Simulation summary

Formula & Symmetry & Theory & Result \\
\hline
C11H14N2OS & P-1 & r²SCAN+rVV10 & m*_DOS (electrons) 10 m_e; effective density of states in the conduction band at 300 K 8.5e+20 cm^-3; ΔE to next CB 0.04 eV; hole effective mass mh* 8.5 m_e; effective hole mass for density of states calculations 7.1 m_e; effective valence band density of states (300 K) 4.8e+20 cm^-3 \\
Cs2SrCaBi2 & P-4m2 & r²SCAN+rVV10 & m*_DOS (electrons) 0.19 m_e; effective density of states in the conduction band at 300 K 2.1e+18 cm^-3; ΔE to next CB 0.52 eV; hole effective mass mh* 5.5 m_e; effective hole mass for density of states calculations 15 m_e; effective valence band density of states (300 K) 1.5e+21 cm^-3 \\
Ba3Sr9Al4O16F4 & P422 & r²SCAN & m*_DOS (electrons) 0.82 m_e; effective density of states in the conduction band at 300 K 1.9e+19 cm^-3; ΔE to next CB 0.00 eV; hole effective mass mh* 2.2 m_e; effective hole mass for density of states calculations 3.7 m_e; effective valence band density of states (300 K) 1.8e+20 cm^-3 \\
SrB2S4 & R-3 & r²SCAN & m*_DOS (electrons) 5.1 m_e; effective density of states in the conduction band at 300 K 2.9e+20 cm^-3; ΔE to next CB 0.00 eV; hole effective mass mh* 3.4 m_e; effective hole mass for density of states calculations 8.3 m_e; effective valence band density of states (300 K) 6e+20 cm^-3 \\
CsPb & I41/acd & r²SCAN & m*_DOS (electrons) 0.41 m_e; effective density of states in the conduction band at 300 K 6.5e+18 cm^-3; ΔE to next CB 0.00 eV; hole effective mass mh* 0.75 m_e; effective hole mass for density of states calculations 0.67 m_e; effective valence band density of states (300 K) 1.4e+19 cm^-3 \\
TlU3O9 & Cmmm & r²SCAN+U & m*_DOS (electrons) 13 m_e; effective density of states in the conduction band at 300 K 1.2e+21 cm^-3; energy separation to the next conduction band of the same spin 0.00 eV; effective hole mass for density of states calculations 27 m_e; effective valence band density of states (300 K) 3.5e+21 cm^-3; energy separation to the next valence band of the same spin 0.82 eV \\
Ga2RuBr8 & C2/m & r²SCAN+rVV10 & m*_DOS (electrons) 1.2 m_e; effective density of states in the conduction band at 300 K 3.4e+19 cm^-3; ΔE to next CB 0.35 eV; hole effective mass mh* 6.4 m_e; effective hole mass for density of states calculations 5.4 m_e; effective valence band density of states (300 K) 3.2e+20 cm^-3 \\
K4NaCuAs2 & P63/mmc & r²SCAN+rVV10 & m*_DOS (electrons) 0.26 m_e; effective density of states in the conduction band at 300 K 3.4e+18 cm^-3; ΔE to next CB 0.80 eV; hole effective mass mh* 3.2 m_e; effective hole mass for density of states calculations 10 m_e; effective valence band density of states (300 K) 8.4e+20 cm^-3 \\